Simulation summary

At the DFT-HSE06 level, the (010) surface plane of CaY3Bi4 in P2/c (film 8.8 angstroms in thickness) (remark: doubtful: it includes the strain energy of another functional's geometry) shows a surface energy of 0.72 J/m².

According to SG4, the (010) surface plane of V3Mo2Ru in Cmmm (film 12.8 angstroms in thickness) (remark: doubtful: it includes the strain energy of another functional's geometry) has a surface energy of 3.08 J/m².

According to HISS, the (110) surface of Pb3Sn2SeTe4 in I4/mmm (9.5 Å film) (remark: doubtful: it includes the strain energy of another functional's geometry) has a surface energy of 0.22 J/m².

According to DFT-PBEsol, the (010) surface of Cr5MnRh6 in Cmmm (5.6 Å film) (remark: not the ground state; doubtful) has a surface energy of 3.10 J/m².

At the PET-OMat-S (machine-learned potential) level, the (10-10) surface plane of YSc3Ni4 in R-3m (film 5.1 angstroms in thickness) shows a surface energy of 1.25 J/m².

At the SevenNet-l3i5 (machine-learned potential) level, the (10-10) surface of WB4 in P63/mmc (10.2 Å film) shows a surface energy of 2.01 J/m².

According to optB88-vdW, the (110) surface of Pd2Au8Ag in C2/m (7.8 Å film) (remark: doubtful: it includes the strain energy of another functional's geometry) has a surface energy of 1.54 J/m².

According to MACE-MPA-0 (machine-learned potential), the (010) surface of TlHfS2Cl in P21/m (12.8 Å film) has a surface energy of 0.32 J/m².

According to r2SCAN+SOC, the (100) surface plane of V4WRu in Cmmm (film 4.2 angstroms in thickness) has a surface energy of 3.06 J/m².

At the DFT-PBEsol level, the (001) surface of Ni4AgS8 in F-43m (14.4 Å film) shows a surface energy of 0.34 J/m².

At the DFT-HSE06 level, the (11-20) surface plane of CaBSi in P-6m2 (film 10.6 angstroms in thickness) (remark: doubtful: it includes the strain energy of another functional's geometry) shows a surface energy of 1.56 J/m².

According to DFT (LDA), the (101) surface plane of ZrMnGe2 in P4/nmm (film 10.4 angstroms in thickness) (remark: doubtful: it includes the strain energy of another functional's geometry) has a surface energy of 2.22 J/m².

At the DFT-PBEsol level, the (11-20) surface of Dy2O2S in P-3m1 (3.8 Å film) shows a surface energy of 1.09 J/m².

At the EAM (force field) level, the (10-10) surface of W3Mo3Al2 in R32 (4.0 Å film) shows a surface energy of 1.74 J/m².

At the MACE-MPA-0 (machine-learned potential) level, the (100) surface plane of WMo10 in C2/m (film 14.3 angstroms in thickness) shows a surface energy of 2.99 J/m².

According to DFT-r2SCAN, the (101) surface plane of PtAl4Ge in P4/mmm (film 13.8 angstroms in thickness) has a surface energy of 0.96 J/m².

According to DFT-r2SCAN, the (010) surface plane of Na2Cu2CrTe4 in C2/m (film 4.0 angstroms in thickness) has a surface energy of 0.32 J/m².

According to DFT-PBEsol, the (10-10) surface of Zr3Ti3Ge2Si in P-62m (12.1 Å film) has a surface energy of 2.34 J/m².

According to DFT-r2SCAN, the (100) surface of ZrTiZnGa in I-4m2 (8.3 Å film) has a surface energy of 1.70 J/m².

According to DFT-r2SCAN, the (110) surface plane of VPd2Ag in P4/mmm (film 9.8 angstroms in thickness) has a surface energy of 1.61 J/m².

At the DFT-HSE06 level, the (100) surface of La3Fe2B2N3 in I4/mmm (3.6 Å film) (remark: doubtful: it includes the strain energy of another functional's geometry) shows a surface energy of 1.16 J/m².

According to DFT-r2SCAN, the (11-20) surface plane of FeCo5Pd2 in P3m1 (film 6.4 angstroms in thickness) has a surface energy of 1.90 J/m².

According to DFT-PBEsol, the (010) surface plane of Ti3Mo5 in C2/m (film 4.5 angstroms in thickness) has a surface energy of 2.67 J/m².

At the DFT (LDA) level, the (11-20) surface of CaAu2AgZn2 in P-3m1 (8.9 Å film) (remark: doubtful: it includes the strain energy of another functional's geometry) shows a surface energy of 1.49 J/m².